First-principles data

Crystal & System & Theory & Remark & Stable charge across the gap of 4H-SiC [e] \\
\hline
Si dangling bond (backed by three C) with added Cl near the interface of nitrided SiO2 on the polar faces of 4H-SiC & 4H-SiC (0001) Si-face/SiO2 after nitridation, interface 1, 0.7 Å into the 4H-SiC & HISS & one site in one model; shallow levels aren't counted; a lower structure may be missing & 0.00 \\